Calculated properties

An O atom (bonded to 3 Ga at 1.85 to 1.97 Å) (the higher in coupling of 2 such) in a-Ga-Zn-O (cation ratio Ga:Zn = 5:1) (pristine, quenched model 2) was studied in DFT (r2SCAN) (remark: such values missed their lab check; a learned potential made the glass), where its ¹⁷O QCC (C_Q) equals 6.02 MHz and its EFG tensor asymmetry equals 0.44.